DFT results

According to PBEsol molecular dynamics, one impact of a neutral 25 eV Cl atom on clean β-Si<sub>3</sub>N<sub>4</sub> (0001) surface after reconstruction (incident along the normal, aimed at a point 0.1 Å from the highest Si atom, on a line that passes 0.10 Å from Si 0.6 Å below the top and 1.66 Å from N at the top, slab at 0 K) (remark: not checked against measurements; one trajectory, not a mean) has a relaxed depth of the Cl that stays (below the host's highest atom, negative above it) of -1.7 Å, a number of the slab's bonds left broken (between the atoms that remain, after relaxing) of 7 and a number of new bonds in the slab (between the atoms that remain, after relaxing) of 7.